First-principles data

We ran r²SCAN on monoclinic Y2Pd2In [No. 15] and found that its absorption cross section per unit volume of a small sphere in water from 400 to 700 nm is 26 μm²/μm³ and its absorption cross section per unit volume of a small sphere in water from 700 to 1350 nm is 5.1 μm²/μm³.
When orthorhombic Lu3Pd2Ga9 [No. 71] is calculated with r²SCAN, the absorption cross section per unit volume of a small sphere in water from 400 to 700 nm is 11 μm²/μm³ and the absorption cross section per unit volume of a small sphere in water from 700 to 1350 nm is 3.4 μm²/μm³.
We ran r²SCAN on monoclinic SrZn11Al [No. 12] and found that its absorption cross section per unit volume of a small sphere in water from 400 to 700 nm is 7.5 μm²/μm³ and its absorption cross section per unit volume of a small sphere in water from 700 to 1350 nm is 2.5 μm²/μm³.
We ran r²SCAN on hexagonal GaAl11 [No. 191] and found that its absorption cross section per unit volume of a small sphere in water from 400 to 700 nm is 1.6 μm²/μm³ and its absorption cross section per unit volume of a small sphere in water from 700 to 1350 nm is 0.42 μm²/μm³.
When monoclinic ZrAgZn11 [No. 12] is calculated with r²SCAN, the absorption cross section per unit volume of a small sphere in water from 400 to 700 nm is 9.8 μm²/μm³ and the absorption cross section per unit volume of a small sphere in water from 700 to 1350 nm is 4.6 μm²/μm³.
We ran r²SCAN on orthorhombic NiCu5Zn2 [No. 55] and found that its absorption cross section per unit volume of a small sphere in water from 400 to 700 nm is 22 μm²/μm³ and its absorption cross section per unit volume of a small sphere in water from 700 to 1350 nm is 3.3 μm²/μm³.
We ran r²SCAN on tetragonal Ti4Fe3Cu [No. 123] and found that its absorption cross section per unit volume of a small sphere in water from 400 to 700 nm is 11 μm²/μm³ and its absorption cross section per unit volume of a small sphere in water from 700 to 1350 nm is 5.3 μm²/μm³.
We ran r²SCAN on tetragonal Sr2CaPd4Ga3 [No. 115] and found that its absorption cross section per unit volume of a small sphere in water from 400 to 700 nm is 29 μm²/μm³ and its absorption cross section per unit volume of a small sphere in water from 700 to 1350 nm is 6.4 μm²/μm³.